{"compound": "one oxygen atom introduced into the amorphous Ni50Ta50 structure", "system": "mean of the supercells, without zero-point correction", "method": "PBEsol on rescaled r2SCAN geometries", "remark": "not checked against measurements; the glass itself settled at a site, which makes this unsure; a most stable site has a host atom moved to another place, and a lower one may have been missed; for H in metallic glasses such barriers are mostly above the measured ones; a learned potential made the glass", "diffusion activation energy [eV]": 2.03}
{"compound": "monolayer of MoS2 with S replaced by O at 2.9 per nm²", "system": "recoil ejection of Mo from the surface, kick along the outward normal to Mo, 4 Mo-S and 2 Mo-O bonds to the surface, 1.66 Å below the highest atom, 1.40 nm² cell at 0 K", "method": "r²SCAN", "remark": "not checked against measurements", "rigid dissociation energy for loss of neutral Mo (no atoms relaxed) [eV]": 13.93}
{"compound": "clean RuAl(110)", "system": "ordered monolayer of the thiol C12H10S (R-SH → RS* + ½ H2, R = biphenyl-4-yl)", "method": "r2SCAN+rVV10 on rev-vdW-DF2 geometries", "remark": "this kind of calculation missed its lab check; r2SCAN+rVV10's magnetism here may be an artefact; at one density or more, a ring has leant over, and binds through its carbons", "molecular surface concentration (3.19 or 3.99, whichever has the lower energy per molecule) [molecules/nm²]": 3.19}
{"compound": "non-crystalline In-Ga oxide of metal composition In:Ga = 1:1", "system": "O atom (bonded to 3 In and 1 Ga at 1.87 to 2.45 Å), defect-free, melt-quenched sample 5", "method": "r²SCAN", "remark": "such values missed their lab check; a learned potential made the glass", "¹⁷O quadrupolar coupling constant C_Q [MHz]": 2.62, "quadrupolar asymmetry parameter ηQ": 0.27}